Relaxed structures from a DFT study of these cases:
- C on O's site with added H near the interface of amorphous Al2O3 on amorphous In3GaZn2O8
- C on O's site near the interface of amorphous Al2O3 on amorphous In3GaZn2O8

They can include metastable forms and reference structures, such as a clean host or a free molecule. Learned potentials proposed many of the starting structures, and made any amorphous part.

A periodic cell (Al52CGa10In30O157Zn20, charge +2), relaxed in r2SCAN:
270
Lattice="11 0 0 0 11 0 0 0 26.1985" pbc="T T T"
O 0.333 10.05 0.219
O 7.531 9.462 0.261
In 8.252 3.514 0.378
In 2.554 3.718 0.635
O 5.548 7.149 0.647
Zn 6.92 0.223 0.811
Zn 3.6 0.317 0.776
Ga 5.728 5.253 1.038
O 9.252 5.152 1.056
In 3.474 7.44 1.112
In 9.392 9.1 1.074
O 5.964 3.187 1.152
O 1.321 7.71 1.191
O 3.846 5.2 1.411
In 0.108 6.006 1.456
Zn 0.039 2.452 1.619
O 9.174 2.248 1.727
O 3.266 9.653 1.748
O 3.278 2.025 1.925
Zn 1.33 9.702 1.954
O 1.046 3.971 2.33
O 5.822 0.121 2.436
O 9.434 7.497 2.428
O 0.839 0.797 2.541
O 8.832 10.524 2.568
Zn 8.446 5.753 2.702
In 5.316 2.125 2.78
O 6.525 5.593 2.756
O 3.936 7.222 3.197
Zn 4.059 5.165 3.39
Ga 10.312 0.118 3.465
Ga 2.293 1.546 3.466
Zn 8.844 2.771 3.52
O 0.215 9.451 3.63
In 4.261 9.462 3.577
O 0.528 6.49 3.696
O 7.154 1.983 3.945
O 9.451 4.521 4.085
Ga 10.156 7.749 4.139
O 6.141 8.915 4.146
In 7.241 10.685 4.116
O 4.627 3.499 4.22
O 3.448 0.344 4.292
Zn 2.292 7.124 4.302
In 0.609 4.406 4.386
In 6.352 6.892 4.509
O 10.058 1.533 4.587
O 2.588 5.286 4.846
O 1.72 2.534 4.936
O 8.485 7.139 5.026
O 2.968 8.704 5.239
Zn 1.196 9.479 5.317
In 6.279 2.843 5.624
O 6.725 4.971 5.634
O 8.792 10.172 5.587
O 6.222 0.459 5.912
O 10.831 8.1 5.91
Zn 4.211 0.489 6.045
In 8.828 5.068 6.04
In 3.203 3.83 6.067
O 5.262 7.065 6.322
In 9.13 1.106 6.381
Zn 1.23 1.481 6.609
O 0.063 4.703 6.564
O 4.492 2.349 6.659
O 8.154 3.024 6.703
In 8.826 8.446 6.89
O 1.263 10.581 6.858
Zn 0.319 6.571 7.058
In 3.899 8.279 7.17
Zn 5.815 5.52 7.275
O 9.274 6.438 7.606
O 2.105 2.942 7.662
O 4.198 10.35 7.691
O 10.629 1.7 7.754
O 1.862 7.644 7.805
In 6.333 10.8 7.948
O 4.154 4.758 8.098
Ga 0.957 9.319 8.127
O 8.206 0.682 8.202
O 7.179 8.874 8.177
In 0.3 3.526 8.538
In 3.951 2.647 8.743
O 10.249 8.884 8.668
O 5.857 1.726 8.845
In 7.67 2.886 8.784
O 6.849 4.898 8.859
Zn 8.626 5.686 9.261
O 4.384 8.092 9.345
In 9.712 0.546 9.559
O 9.507 3.92 9.552
Zn 2.316 7.354 9.753
O 1.77 9.456 9.812
O 2.851 1.183 9.928
In 3.758 10.162 9.902
In 4.963 5.294 9.999
In 6.597 8.388 10.129
Ga 10.276 7.912 10.302
O 5.84 10.435 10.337
O 1.68 3.114 10.44
O 0.561 6.577 10.425
O 8.543 7.25 10.455
O 4.883 3.329 10.646
O 8.025 1.843 10.677
Zn 6.138 1.408 10.806
Zn 0.594 10.63 10.879
C 2.322 1.985 10.987
O 3.228 6.192 11.037
O 6.065 6.559 11.188
O 10.405 9.235 11.615
O 1.465 1.131 11.763
In 1.512 5.123 11.827
In 9.161 2.988 11.905
Ga 3.82 2.74 12.037
O 3.664 9.575 12.037
Zn 7.907 6.402 12.146
In 4.49 7.484 12.258
O 10.86 3.958 12.397
O 7.923 4.551 12.569
O 6.258 8.7 12.563
O 5.148 1.43 12.669
Zn 5.391 10.424 12.751
O 3.077 4.133 12.921
O 9.961 1.387 13.245
Ga 9.996 8.848 13.346
Ga 0.777 1.409 13.495
O 8.658 7.575 13.516
In 2.458 9.341 13.695
O 0.666 8.331 13.925
O 0.946 5.624 13.995
O 3.506 7.462 14.019
Al 10.972 4.2 14.139
O 5.679 3.896 14.207
Ga 5.906 2.055 14.273
Al 7.52 4.231 14.261
O 7.711 2.409 14.383
O 1.469 0.019 14.465
Zn 3.905 4.654 14.477
In 7.115 8.605 14.54
O 0.996 2.838 14.614
O 6.27 10.574 14.593
O 9.433 9.915 14.784
O 9.428 4.5 14.935
Al 0.746 6.987 15.03
In 9.13 1.061 15.192
O 7.274 5.691 15.342
O 3.075 9.367 15.72
Al 8.962 5.932 15.93
O 10.188 7.219 15.889
Al 3.676 7.633 15.906
O 5.653 7.717 15.918
O 5.227 1.599 15.953
O 4.091 5.795 16.015
Al 1.851 10.546 16.246
Al 6.109 0.079 16.286
O 3.024 3.542 16.265
O 1.951 6.854 16.25
Al 9.783 8.958 16.296
Al 1.247 2.641 16.401
Al 5.82 5.885 16.432
O 10.404 2.074 16.592
O 8.073 8.549 16.581
O 7.799 0.407 16.749
Al 2.359 5.169 16.745
O 2.059 1.162 16.863
O 0.643 4.302 16.925
O 0.306 9.743 16.897
Al 4.54 2.904 16.987
O 5.77 4.187 17.23
Al 9.816 3.557 17.401
O 5.482 9.857 17.376
O 8.898 5.123 17.494
Al 6.565 8.315 17.484
O 8.072 2.853 17.817
O 3.866 7.761 17.878
O 6.66 6.454 17.954
Al 7.3 4.417 18.122
O 2.6 10.276 18.192
Al 7.913 1.203 18.336
Al 4.091 9.418 18.367
O 4.199 2.057 18.465
O 2.532 5.289 18.486
Al 2.536 1.15 18.719
Al 0.84 9.634 18.654
O 1.431 2.591 18.833
Al 2.712 6.964 18.963
O 1.331 8.011 19.14
O 6.46 0.614 19.159
O 10.208 3.494 19.188
Al 1.126 4.363 19.185
O 6.835 8.588 19.24
O 10.155 9.103 19.248
O 9.338 0.872 19.341
O 0.039 5.753 19.446
O 0.801 0.217 19.557
Al 10.889 1.851 19.558
Al 7.216 6.848 19.686
O 7.51 4.755 19.863
Al 10.671 7.449 19.902
Al 5.069 1.571 19.973
Al 9.431 5.052 19.975
O 8.927 6.827 20.03
O 4.526 9.384 20.148
Al 6.374 10.022 20.305
Al 9.473 10.348 20.261
O 3.35 0.899 20.401
O 3.417 6.796 20.565
O 1.827 4.325 20.945
O 5.927 6.421 20.856
O 5.907 2.867 20.96
O 7.968 10.239 21.081
O 0.427 1.906 21.294
Al 6.126 4.668 21.318
Al 4.815 7.789 21.308
O 5.566 0.398 21.394
Al 0.947 0.191 21.472
Al 3.786 10.508 21.491
O 9.833 4.639 21.647
O 0.157 7.434 21.616
O 2.077 9.834 21.556
Al 2.936 5.52 21.678
O 10.409 10.395 21.736
O 6.157 8.813 21.972
Al 1.354 3.094 22.124
O 4.356 4.592 22.218
Al 6.49 1.717 22.296
Al 1.69 8.164 22.403
Al 0.102 5.768 22.546
O 3.613 8.271 22.599
O 8.155 2.285 22.7
Al 7.55 9.582 22.665
O 7.171 4.861 22.827
O 1.875 6.316 22.838
O 2.752 2.407 23.017
Al 8.801 4.079 22.983
O 3.97 10.916 23.303
O 0.997 0.413 23.446
O 0.629 4.054 23.359
Al 10.437 9.995 23.438
Al 4.127 3.405 23.519
O 8.963 8.896 23.482
O 7.029 0.08 23.596
O 5.573 2.392 23.691
O 9.81 5.893 23.787
Al 2.634 0.852 23.894
O 0.723 8.798 23.874
O 4.974 6.42 24.113
Al 6.529 5.754 24.239
Al 4.105 7.887 24.23
Al 8.481 1.44 24.258
Al 9.219 7.377 24.434
Al 5.395 10.782 24.358
O 9.81 0.307 24.582
O 9.317 3.366 24.616
O 5.345 9.082 24.834
O 7.523 7.106 24.86
Al 0.041 3.851 24.98
O 3.989 3.379 25.303
Al 0.506 0.598 25.374
O 2.779 8.024 25.369
O 2.326 0.61 25.573
Al 5.662 2.57 25.594
O 6.578 4.595 25.581
Al 0.986 8.386 25.636
O 7.434 1.771 25.67
O 5.163 0.749 25.837
O 10.233 7.752 25.824
Al 6.51 8.195 25.84
O 0.439 2.327 25.873
O 0.996 4.937 26.002

A periodic cell (Al52CGa10In30O157Zn20, charge +2), relaxed in r2SCAN:
270
Lattice="11 0 0 0 11 0 0 0 26.1985" pbc="T T T"
O 0.335 10.06 0.219
O 7.547 9.471 0.265
In 8.257 3.489 0.417
In 2.563 3.739 0.631
O 5.57 7.16 0.655
Zn 6.902 0.221 0.798
Zn 3.599 0.324 0.759
Ga 5.748 5.264 1.046
O 9.253 5.126 1.085
In 3.488 7.444 1.1
In 9.406 9.115 1.082
O 5.979 3.185 1.153
O 1.334 7.719 1.181
O 3.865 5.208 1.412
In 0.102 6.021 1.422
Zn 0.055 2.457 1.614
O 3.276 9.662 1.734
O 9.2 2.226 1.761
O 3.291 2.03 1.904
Zn 1.341 9.709 1.951
O 1.068 3.974 2.307
O 5.829 0.103 2.44
O 9.446 7.481 2.397
O 0.843 0.802 2.558
O 8.857 10.508 2.615
Zn 8.466 5.721 2.745
In 5.321 2.12 2.776
O 6.537 5.595 2.772
O 3.967 7.236 3.177
Ga 2.313 1.558 3.445
Zn 4.087 5.169 3.396
Ga 10.334 0.126 3.508
In 4.309 9.477 3.542
Zn 8.911 2.708 3.584
O 0.216 9.438 3.611
O 0.548 6.482 3.659
O 7.168 1.99 3.897
O 9.487 4.483 4.115
Ga 10.175 7.726 4.101
In 7.279 10.71 4.126
O 4.652 3.504 4.221
Zn 2.313 7.117 4.25
O 6.16 8.934 4.221
O 3.477 0.358 4.258
In 0.643 4.417 4.37
In 6.371 6.887 4.527
O 10.059 1.469 4.707
O 2.601 5.289 4.843
O 1.743 2.565 4.896
O 8.509 7.104 4.984
O 2.959 8.709 5.185
Zn 1.192 9.465 5.293
In 6.321 2.83 5.598
O 6.799 4.941 5.671
O 8.757 10.206 5.69
O 6.24 0.511 5.866
O 10.833 8.077 5.878
Zn 4.212 0.509 6.01
In 3.217 3.838 6.092
In 8.88 4.992 6.082
O 5.153 6.94 6.254
Zn 1.165 1.53 6.516
In 9.241 1.013 6.626
O 4.536 2.345 6.65
O 0.083 4.7 6.599
O 8.146 2.9 6.769
In 8.846 8.405 6.816
O 1.229 10.615 6.785
Zn 0.334 6.567 7.054
In 3.846 8.251 7.081
Zn 5.777 5.447 7.265
O 2.108 2.864 7.646
O 9.26 6.428 7.616
O 4.281 10.309 7.6
O 10.732 1.729 7.807
O 1.772 7.721 7.819
In 6.392 10.776 7.81
O 7.103 8.79 7.918
O 4.074 4.715 8.002
Ga 0.864 9.43 8.106
O 8.211 0.609 8.496
In 0.32 3.518 8.636
O 10.142 9.034 8.637
In 3.862 2.489 8.698
In 7.553 2.775 8.814
O 6.706 4.793 8.88
O 5.75 1.58 8.99
Zn 8.463 5.663 9.198
O 4.41 8.091 9.184
O 9.36 3.94 9.529
O 1.813 9.621 9.706
Zn 2.073 7.578 9.791
In 6.496 8.075 9.764
In 3.991 10.09 9.829
In 4.589 5.266 9.943
O 3.179 0.987 10.066
Ga 9.985 8.171 10.284
O 1.56 3.833 10.351
O 8.382 7.226 10.384
In 8.276 0.051 10.505
Zn 1.474 0.339 10.534
O 6.332 10.104 10.454
O 4.324 3.328 10.674
O 0.342 7.02 10.653
O 9.995 1.369 10.8
O 7.547 2.059 10.926
O 3.026 6.399 10.938
Zn 5.607 1.89 11.028
O 5.871 6.459 11.032
C 10.948 0.939 11.533
O 9.576 9.594 11.501
In 9.005 3.384 11.582
Ga 2.724 2.953 11.662
In 1.227 5.441 11.825
O 3.788 9.486 11.933
Zn 7.67 6.669 12.218
In 4.41 7.376 12.248
O 10.745 3.89 12.425
O 7.877 4.789 12.626
O 5.303 1.105 12.73
Zn 5.625 10.212 12.685
O 10.839 1.018 12.793
O 2.895 4.433 12.807
O 6.225 8.331 12.782
Ga 9.92 9.055 13.283
Ga 1.649 1.655 13.462
O 8.738 7.671 13.562
In 2.562 9.399 13.646
O 0.631 8.489 13.748
O 0.675 5.726 13.918
O 3.396 7.473 13.99
Al 10.891 4.187 14.137
Ga 6.002 1.931 14.19
O 5.755 3.781 14.232
O 7.878 2.349 14.264
Al 7.559 4.234 14.276
Zn 3.948 4.511 14.335
O 1.829 0.135 14.473
O 0.861 2.815 14.684
In 7.112 8.478 14.655
O 6.417 10.47 14.65
O 9.531 10.085 14.823
Al 0.717 7.12 14.915
O 9.392 4.463 15.037
In 9.15 1.101 15.368
O 7.279 5.725 15.357
O 3.115 9.324 15.727
O 5.319 1.568 15.927
O 4.087 5.753 15.902
O 10.203 7.294 15.867
Al 3.65 7.594 15.87
Al 8.98 5.983 15.954
O 5.628 7.686 15.988
O 1.921 6.834 16.139
O 3.027 3.515 16.21
Al 6.162 0.038 16.3
Al 9.809 9.017 16.306
Al 1.965 10.556 16.253
Al 5.79 5.871 16.433
Al 1.238 2.648 16.461
O 8.103 8.554 16.622
O 10.411 2.075 16.708
Al 2.371 5.171 16.673
O 7.825 0.404 16.84
O 2.073 1.175 16.882
Al 4.568 2.874 16.933
O 0.642 4.318 16.944
O 0.363 9.775 16.866
O 5.763 4.19 17.225
Al 9.817 3.622 17.406
O 5.511 9.841 17.405
O 8.911 5.188 17.531
Al 6.576 8.296 17.522
O 8.07 2.9 17.809
O 3.843 7.736 17.864
O 6.656 6.432 17.979
Al 7.291 4.471 18.127
O 2.631 10.284 18.179
Al 7.909 1.261 18.39
O 4.216 2.062 18.439
O 2.539 5.301 18.426
Al 4.099 9.39 18.354
Al 0.86 9.656 18.63
Al 2.553 1.165 18.714
O 1.44 2.612 18.803
Al 2.7 6.959 18.957
Al 1.135 4.388 19.146
O 1.336 8.033 19.13
O 6.462 0.636 19.18
O 10.218 3.524 19.189
O 10.161 9.131 19.214
O 6.839 8.574 19.268
O 9.34 0.909 19.37
O 0.059 5.78 19.446
O 0.819 0.237 19.533
Al 10.899 1.875 19.54
Al 7.225 6.84 19.718
O 7.517 4.775 19.878
Al 10.68 7.476 19.894
Al 5.07 1.589 19.967
Al 9.447 5.075 19.972
O 8.941 6.848 20.039
O 4.527 9.386 20.143
Al 6.373 10.028 20.309
Al 9.475 10.363 20.251
O 3.354 0.922 20.395
O 3.418 6.797 20.554
O 1.843 4.332 20.92
O 5.927 6.426 20.878
O 5.91 2.876 20.964
O 7.972 10.245 21.076
O 0.443 1.918 21.273
Al 6.127 4.673 21.333
Al 4.815 7.799 21.303
O 5.559 0.405 21.395
Al 0.956 0.203 21.453
O 2.089 9.847 21.547
Al 3.795 10.527 21.481
O 9.838 4.658 21.645
O 0.162 7.458 21.611
Al 2.939 5.526 21.671
O 10.421 10.399 21.717
O 6.156 8.827 21.974
Al 1.365 3.107 22.105
O 4.358 4.601 22.223
Al 6.496 1.718 22.3
Al 1.697 8.175 22.399
Al 0.103 5.782 22.538
O 3.615 8.266 22.597
O 8.161 2.297 22.694
Al 7.554 9.593 22.663
O 7.176 4.869 22.837
O 1.873 6.321 22.827
O 2.756 2.415 23.009
Al 8.809 4.093 22.982
O 0.631 4.057 23.345
O 3.97 10.919 23.299
O 0.996 0.423 23.431
Al 10.447 10.01 23.424
Al 4.13 3.411 23.519
O 8.972 8.909 23.477
O 7.027 0.093 23.586
O 5.58 2.402 23.692
O 9.817 5.901 23.786
Al 2.632 0.858 23.881
O 0.731 8.813 23.87
O 4.984 6.425 24.129
Al 4.117 7.894 24.226
Al 8.504 1.475 24.26
Al 6.539 5.759 24.251
Al 5.398 10.79 24.349
Al 9.229 7.39 24.429
O 9.816 0.318 24.572
O 9.319 3.367 24.616
O 5.357 9.09 24.834
O 7.536 7.116 24.859
Al 0.047 3.853 24.969
O 3.995 3.387 25.302
Al 0.507 0.605 25.367
O 2.789 8.034 25.361
O 2.325 0.61 25.559
Al 5.671 2.583 25.592
O 6.593 4.6 25.592
Al 0.996 8.397 25.631
O 7.445 1.772 25.671
O 5.17 0.756 25.832
O 10.245 7.757 25.822
Al 6.524 8.205 25.84
O 0.443 2.332 25.866
O 0.999 4.947 25.983

A periodic cell (Al52CGa10In30O157Zn20, charge +2), relaxed in r2SCAN:
270
Lattice="11 0 0 0 11 0 0 0 26.1985" pbc="T T T"
O 0.328 10.047 0.218
O 7.528 9.444 0.283
In 8.256 3.481 0.376
In 2.548 3.694 0.659
O 5.544 7.135 0.658
Zn 6.901 0.212 0.788
Zn 3.595 0.3 0.768
O 9.249 5.127 1.031
Ga 5.731 5.239 1.035
In 3.462 7.42 1.088
In 9.398 9.097 1.091
O 5.963 3.172 1.162
O 1.314 7.708 1.179
O 3.852 5.181 1.419
In 0.1 6 1.414
Zn 0.05 2.329 1.633
O 9.175 2.209 1.712
O 3.277 9.643 1.744
Zn 1.337 9.71 1.949
O 3.304 1.979 1.953
O 1.052 3.881 2.295
O 9.452 7.456 2.415
O 5.86 0.076 2.451
O 0.855 0.717 2.619
O 8.895 10.488 2.615
Zn 8.482 5.686 2.701
In 5.337 2.089 2.791
O 6.552 5.587 2.755
O 3.958 7.231 3.156
Zn 4.146 5.185 3.394
Ga 2.341 1.455 3.487
Zn 8.915 2.715 3.517
In 4.331 9.424 3.535
Ga 10.329 0.022 3.631
O 0.576 6.429 3.643
O 0.274 9.37 3.643
O 7.197 1.942 3.911
O 9.503 4.483 4.078
Ga 10.232 7.697 4.101
In 7.317 10.669 4.127
O 4.73 3.521 4.223
O 6.189 8.911 4.23
O 3.566 0.306 4.318
In 0.675 4.343 4.328
Zn 2.33 7.075 4.258
In 6.469 6.875 4.509
O 10.102 1.54 4.631
O 2.63 5.237 4.819
O 1.794 2.482 4.932
O 8.589 7.125 5.041
O 3.009 8.639 5.23
Zn 1.262 9.438 5.329
O 9.009 10.189 5.513
In 6.445 2.853 5.595
O 6.895 4.949 5.636
O 10.94 8.033 5.889
Zn 4.413 0.384 6.044
O 6.436 0.429 5.987
In 3.292 3.738 5.984
In 8.958 5.052 6.056
O 5.208 6.853 6.175
In 9.26 1.072 6.488
O 0.169 4.696 6.495
O 4.676 2.289 6.576
Zn 1.343 1.429 6.651
O 8.247 2.981 6.777
In 9.019 8.449 6.847
O 1.296 10.535 6.848
Zn 0.436 6.552 7.027
In 3.985 8.174 7.075
Zn 5.953 5.479 7.272
O 2.28 2.83 7.664
O 9.439 6.41 7.651
O 4.373 10.215 7.668
O 10.765 1.765 7.772
O 4.257 4.722 8.049
O 1.886 7.618 7.951
O 7.336 8.768 7.99
In 6.511 10.726 7.996
Ga 1.096 9.372 8.242
O 8.408 0.579 8.346
In 0.359 3.644 8.412
In 4.199 2.632 8.575
O 10.338 9.086 8.759
In 7.783 2.836 8.865
O 6.864 4.887 8.918
O 5.979 1.699 9.043
O 4.772 7.777 9.072
Zn 8.695 5.643 9.284
O 9.519 3.88 9.607
Zn 1.835 6.614 9.653
O 2.003 9.928 9.721
In 9.882 0.513 9.844
O 1.457 4.69 9.844
In 4.78 5.607 9.889
In 6.79 8.177 9.922
In 3.999 9.662 9.905
O 3.033 1.63 10.228
O 6.04 10.179 10.154
O 8.623 7.223 10.453
Ga 10.168 8.288 10.46
Zn 1.286 0.465 10.661
O 8.179 1.712 10.74
O 4.188 3.438 10.674
Zn 6.337 1.084 10.911
C 3.135 2.725 10.884
O 3.272 6.685 11.014
O 0.548 7.237 10.981
O 6.106 6.524 11.215
Ga 1.704 3.908 11.553
O 9.827 9.64 11.647
In 9.193 3.055 11.891
O 3.839 9.539 12.055
Zn 7.942 6.469 12.213
O 0.022 3.935 12.328
In 4.68 7.543 12.409
O 1.826 0.56 12.454
O 7.935 4.57 12.536
O 5.424 1.232 12.57
In 1.713 6.689 12.639
O 6.406 8.648 12.711
O 2.652 4.806 12.839
Zn 5.491 10.36 12.915
O 9.903 1.541 13.309
Ga 9.909 9.005 13.354
O 8.763 7.531 13.627
In 2.368 9.796 13.605
Ga 0.689 1.323 13.653
O 0.652 8.386 13.822
O 3.273 7.564 13.906
Ga 5.821 2.074 14.138
O 5.567 3.92 14.088
Al 10.964 4.245 14.099
Al 7.441 4.243 14.216
Zn 3.76 4.497 14.33
O 0.636 5.82 14.257
O 7.605 2.463 14.449
O 1.002 2.9 14.599
In 7.193 8.599 14.657
O 6.289 10.506 14.708
O 9.377 4.511 14.846
O 1.021 10.968 14.815
O 9.324 9.938 14.875
In 9.032 1.121 15.215
Al 0.585 7.236 15.241
O 7.2 5.729 15.276
O 2.991 9.459 15.644
Al 8.92 5.945 15.838
O 5.167 1.616 15.87
O 3.981 5.845 15.864
Al 3.579 7.713 15.852
O 5.547 7.746 15.896
O 10.045 7.34 16.048
O 2.994 3.581 16.192
Al 6.065 0.122 16.32
O 1.893 6.969 16.317
Al 1.194 2.672 16.386
Al 5.712 5.909 16.353
Al 1.753 10.559 16.379
Al 9.633 9.065 16.46
O 10.356 2.13 16.579
Al 2.34 5.228 16.698
O 7.937 8.635 16.701
O 7.758 0.45 16.802
O 2.035 1.222 16.911
Al 4.5 2.911 16.921
O 0.641 4.32 16.993
O 0.215 9.726 17.026
O 5.705 4.219 17.14
Al 9.738 3.573 17.418
O 8.83 5.135 17.407
O 5.388 9.912 17.409
Al 6.4 8.323 17.511
O 7.995 2.891 17.843
O 6.563 6.452 17.923
O 3.824 7.815 17.873
Al 7.224 4.478 18.066
O 2.512 10.3 18.209
Al 7.863 1.248 18.378
O 4.187 2.105 18.441
O 2.521 5.323 18.45
Al 4.016 9.464 18.402
Al 2.518 1.22 18.726
Al 0.776 9.646 18.752
O 1.388 2.61 18.906
Al 2.675 6.991 18.952
Al 1.088 4.398 19.123
O 6.415 0.628 19.179
O 10.143 3.512 19.19
O 1.292 8.026 19.2
O 6.719 8.573 19.265
O 10.089 9.11 19.314
O 9.285 0.911 19.381
O 10.986 5.77 19.436
O 0.719 0.226 19.632
Al 10.845 1.884 19.607
Al 7.157 6.84 19.671
O 7.45 4.791 19.824
Al 10.611 7.452 19.929
Al 5.042 1.602 19.965
Al 9.382 5.06 19.982
O 8.87 6.832 20.03
O 4.459 9.416 20.172
Al 6.32 10.034 20.317
Al 9.436 10.388 20.299
O 3.333 0.928 20.38
O 3.39 6.811 20.551
O 1.789 4.36 20.93
O 5.889 6.434 20.874
O 5.88 2.889 20.959
O 7.918 10.234 21.084
O 0.37 1.934 21.343
Al 6.089 4.686 21.318
Al 4.774 7.807 21.301
O 5.526 0.424 21.408
Al 0.882 0.217 21.537
Al 3.744 10.547 21.498
O 9.795 4.647 21.65
O 0.103 7.441 21.641
O 2.035 9.869 21.582
Al 2.904 5.54 21.667
O 10.344 10.42 21.791
O 6.099 8.833 21.988
Al 1.339 3.126 22.113
O 4.322 4.608 22.22
Al 6.457 1.739 22.293
Al 1.655 8.175 22.408
Al 0.074 5.768 22.552
O 3.573 8.269 22.602
O 8.126 2.282 22.698
Al 7.509 9.573 22.668
O 7.144 4.86 22.826
O 1.844 6.33 22.834
O 2.735 2.424 23.009
Al 8.777 4.079 22.991
O 3.942 10.925 23.315
O 0.614 4.068 23.362
O 0.982 0.441 23.474
Al 4.103 3.425 23.526
O 8.909 8.867 23.495
Al 10.37 9.96 23.469
O 7.01 0.072 23.606
O 5.55 2.408 23.694
O 9.78 5.875 23.798
Al 2.622 0.882 23.91
O 0.692 8.808 23.882
O 4.946 6.41 24.135
Al 8.455 1.421 24.247
Al 6.501 5.741 24.244
Al 4.088 7.886 24.223
Al 9.188 7.354 24.45
Al 5.375 10.775 24.355
O 9.778 0.285 24.596
O 9.306 3.349 24.611
O 5.334 9.075 24.84
O 7.498 7.082 24.879
Al 0.031 3.836 24.984
O 3.966 3.366 25.313
Al 0.491 0.59 25.357
O 2.763 8.031 25.36
O 2.315 0.621 25.587
Al 5.652 2.575 25.594
O 6.557 4.567 25.576
Al 0.973 8.39 25.637
O 7.417 1.759 25.663
O 5.156 0.743 25.837
O 10.219 7.746 25.824
O 0.419 2.31 25.876
Al 6.498 8.187 25.85
O 1 4.923 25.997
